{"compound": "Ag2BiSbSe4", "space_group": "Imma", "method": "PBEsol", "min. optical phonon freq. at Γ (imag. as negative) [cm^-1]": 30.23}
{"compound": "antifluorite magnesium methanide", "system": "(110) slab, 11.5 Å thick film", "method": "HISS", "calculated band gap [eV]": 1.49}